tetragonal Re2Al (I4/mmm, #139)
functional: RPBE + defect scattering theory
remark: not checked against measurements
dilute-limit residual resistivity increase per at.% of excess Re, off-stoichiometry accommodated by Re antisites on the Al sublattice: 21.9 μΩ cm
dilute-limit residual resistivity increase per at.% of excess Al, off-stoichiometry accommodated by Al antisites on the Re sublattice: 36.0 μΩ cm

orthorhombic Al6Re (Cmcm, #63)
functional: RPBE + defect scattering theory
remark: not checked against measurements; this defect holds the excess only above a site fraction of about 7e-08 at 400 °C; only the initial slope, as a whole at.% may add far less
residual resistivity per at.% of excess Re (dilute limit, with Re on Al's site as the compensating defect, at the 8f Al site): 102 μΩ cm